PBEsol (partly with r2SCAN force constants) + T-matrix and Boltzmann transport predicts that As_Zn in rhombohedral GaInZnO4 (R3m, #160) (ordered model, charge +1, no free-carrier scattering, 1e20 defects/cm³) (remark: the same calculation in r2SCAN missed its lab check on dopants that give free carriers; the defect's scattering is probably a little low; the real, disordered material conducts heat much less well; rough, as it relaxed to another structure than r2SCAN's; that move may be an artifact of one k-point) has an average phonon-defect relaxation rate 1/τ at 0.5 THz, force-constant change only of 0.26 ns⁻¹ and an average phonon-defect relaxation rate 1/τ at 1 THz, force-constant change only of 6.9 ns⁻¹.